DFT results

[HSE] a Si dangling bond (backed by three Si) near the interface of SiO2 on Si0.75Ge0.25(001) strained to Si, 0.8 Å into the Si0.75Ge0.25 from interface 2 (remark: one site in one model; one charge is only metastable; this method failed its lab check on Si and SiC): energy of the +1/0 transition level relative to the valence-band edge of Si0.75Ge0.25 = -0.31 eV, trap level (+1/0) below EC of Si0.75Ge0.25 = 1.22 eV, Et − Ev (+1/0), a-SiO2 = 4.08 eV, conduction band minimum of amorphous SiO2 minus the (+1/0) charge transition level = 3.39 eV
[HISS] interfacial Si dangling bond with two Si and one Ge neighbours at HfO2/SiO2 on Si0.75Ge0.25(001) coherently strained to Si, Si0.75Ge0.25 side, 0.5 Å from interface 1, i.e. the upper (001) face of Si0.75Ge0.25 meeting SiO2 (remark: one site in one model; one charge is only metastable; the same calculation in HSE06 failed its lab check on Si and SiC): energy of the +1/0 transition level relative to the valence-band edge of Si0.75Ge0.25 = -0.05 eV
[HISS] Ge vacancy near the interface of coherently strained Si0.75Ge0.25 on a Si(001) substrate, 3.4 Å from interface 1 on the Si0.75Ge0.25 side, at a site with 2 Ge and 2 Si nearest neighbours (remark: one site in one model; one charge is only metastable; the same calculation in HSE06 missed its lab check): energy of the +2/+1 transition level relative to the valence-band edge of Si0.75Ge0.25 = -0.03 eV